Calculated properties

When the (001) surface of Au5Ag6Zn [Immm] (12.0 Å film) is calculated with BEEF-vdW, the near-Fermi-level density of states (DOS, window half-width ≈ 0.2 eV) is 0.268 states/eV per atom.

When Ca2ScPd4Ge3 [No. 115] is calculated with hybrid DFT (HSE06), the incompressibility is 92 GPa.

We ran r²SCAN+D3(BJ)+SOC on N substituting for As (site 2 of 5) in In2Ga2BAs5 [Cm] (1 in 15) (remark: doubtful: it includes the strain energy of another functional's geometry) and found that its substitution energy E_sub is 0.78 eV.

When neutral antisite Zn on the Ag sublattice (Zn(Ag)) in MgAgZn2 [No. 119] (32-atom simulation cell) is calculated with TM, the near-Fermi-level density of states (DOS, window half-width ≈ 0.4 eV) is 0.274 states/eV per atom.

We ran DFT (r2SCAN) on MgCu2SiSe4 [No. 121] and found that its unit-cell parameter a is 5.679 Å and its c-axis lattice parameter is 10.87 Å.

We ran HISS on beta-hafnium molybdate [No. 15] and found that its calculated width of the largest electronic gap close to EF is 5.256 eV and its calculated HOMO-LUMO gap is 5.256 eV.

We ran hybrid DFT (HSE06) on Ti4ZnGa11 [No. 99] and found that its heat of formation is -0.40 eV atom⁻¹.

When the (110) surface of Ca2Pd6Sb [C2/m] (9.7 Å film) is calculated with hybrid DFT (HSE06), the near-Fermi-level density of states (DOS, window half-width ≈ 0.2 eV) is 0.370 states/eV per atom.

We ran HSE12 on an In dopant on a Si site (In(Si)) in Sc3SiC [No. 221] (25% In doping) and found that its near-Fermi-level density of states (DOS, window half-width ≈ 0.4 eV) is 0.276 states/eV per atom.

We ran DFT (PBEsol) on Hf2VCN2 [No. 156] and found that its min. optical phonon freq. at Γ (imag. as negative) is 101.9 cm⁻¹.

When a Cu dopant on a Ni site (Cu(Ni)) in 2H-barium nickelate [No. 194] (site fraction 1/6) is calculated with hybrid DFT (HSE06) (remark: doubtful: it includes the strain energy of another functional's geometry), the substitution energy E_sub is 3.14 eV.

We ran PBE0 on Li substituting for W in tetragonal WO3 [P4/ncc] (1 in 8) (remark: doubtful) and found that its total spin magnetic moment of the cell is 3 Bohr magnetons.

We ran vdW-DF3-opt2 on CuBi3O6(110) surface [No. 10] (t_film = 6.3 Å) and found that its valence band maximum below the vacuum level is 5.39 eV.

When tin monosulfide(100) surface [No. 87] (t_film = 11.1 Å) is calculated with hybrid DFT (HSE06), the calculated band gap is 1.92 eV. Experimentally, bulk SnS (orthorhombic, Pnma) has a band gap of 1.1 eV (approximate).

When K2TiSnO6 [P4mm] is calculated with DFT (r2SCAN), the spin polarization near EF is -81.08 % and the largest single-site spin moment (m_max) is 0.515 Bohr magnetons.

When a Cu dopant on a Sc site (Cu(Sc)) in rock salt scandium monosulfide (site fraction 1/16) is calculated with DFT (PBEsol) (remark: doubtful), the substitution energy E_sub is 2.85 eV.